Computed values

Ru3Rh4Co (space group Amm2) | r2SCAN | lattice parameter a: 3.773 angstrom | b: 7.537 angstrom | unit cell dimension c: 7.550 angstrom | mass per unit volume: 11.97 g/cm³ | average nearest-neighbor distance ⟨dNN⟩: 2.628 angstrom
α-Ti3AlC2 | r2SCAN | lattice parameter a: 3.069 angstrom | unit cell dimension c: 18.63 angstrom | mass per unit volume: 4.252 g/cm³ | average nearest-neighbor distance ⟨dNN⟩: 2.230 angstrom | d_min(Al–first shell): 2.895 angstrom | distance from aluminum to the furthest atom in its first coordination sphere: 3.069 angstrom [experiment: a = 3.08, c = 18.58 Å, density = 4.2 g/cm³ (312 MAX phase)]
BaAgInGa2 (space group Imm2) | r2SCAN | lattice parameter a: 4.581 angstrom | b: 4.582 angstrom | unit cell dimension c: 11.73 angstrom | mass per unit volume: 6.737 g/cm³ | average nearest-neighbor distance ⟨dNN⟩: 2.879 angstrom
LiGaCl4 (space group I-4), at 0.5 GPa | HSE06 (remark: doubtful: two programs disagree under PBEsol) | lattice parameter a: 5.631 angstrom | unit cell dimension c: 10.13 angstrom | average nearest-neighbor distance ⟨dNN⟩: 2.216 angstrom | d_min(Ga–first shell): 2.186 angstrom | distance from gallium to the furthest atom in its first coordination sphere: 2.186 angstrom | volume change: -8.730 %
ScB12 (space group Fm-3m), at 4.5 GPa | r2SCAN | lattice parameter a: 7.355 angstrom | mass per unit volume: 2.916 g/cm³ | average nearest-neighbor distance ⟨dNN⟩: 1.759 angstrom | d_min(Sc–first shell): 2.733 angstrom | distance from scandium to the furthest atom in its first coordination sphere: 2.733 angstrom | volume change: -1.920 % [experiment: ScB12 (UB12 type, Fm-3m) at ambient pressure: a = 7.422 Å (X-ray powder diffraction); ScB12 (cubic, Fm-3m) at ambient pressure: density = 2.836 g/cm³ (X-ray density)]
ZrSeTe (space group C2/m), +0.8% uniaxial strain along [010] | r2SCAN+D3(BJ) | lattice parameter a: 14.44 angstrom | b: 3.922 angstrom | unit cell dimension c: 6.719 angstrom | mass per unit volume: 5.762 g/cm³ | average nearest-neighbor distance ⟨dNN⟩: 2.756 angstrom | d_min(Zr–first shell): 2.681 angstrom
SnPtSSe3 (space group Pm) | r2SCAN+rVV10 | lattice parameter a: 5.723 angstrom | b: 3.734 angstrom | unit cell dimension c: 6.439 angstrom | mass per unit volume: 7.035 g/cm³ | average nearest-neighbor distance ⟨dNN⟩: 2.498 angstrom | conventional unit-cell parameter β: 91.48 °
In2Se (space group Pnnm), at 4 GPa | r2SCAN | lattice parameter a: 11.15 angstrom | b: 14.90 angstrom | unit cell dimension c: 3.727 angstrom | mass per unit volume: 6.616 g/cm³ | average nearest-neighbor distance ⟨dNN⟩: 2.762 angstrom | d_min(Se–first shell): 2.714 angstrom [experiment: In2Se (phase not stated) at ambient pressure: density = 6.17 g/cm³]